Compound, Case, Method, Remark, Result
gaseous SnBrI, name: bromoiodotin, binary-encounter-Bethe (BEB) theory on G0W0 levels//ωB97X-D3(BJ), this method missed its lab check, peak total electron-impact ionization cross section 14.8 Å²
ferroelectric Pca2_1 Hf0.5Zr0.5O2(001) film sandwiched between O-terminated RuO2(100) electrodes under short-circuit conditions, "8 cation planes thick, ordered alloy, rutile RuO2 strained to fit the film, abrupt single-domain model, polarization counted from cubic fluorite, with 1/2 O added and 1/2 H added for each outermost cation at its top interface, at the bottom electrode", RPBE on r²SCAN+rVV10 geometries, the same calculation in r2SCAN+rVV10 missed its lab check; sensitive to spin; includes any change in the interface's bonding, change in the electron barrier on polarization switching (pointing away from the electrode minus toward it) 1.39 eV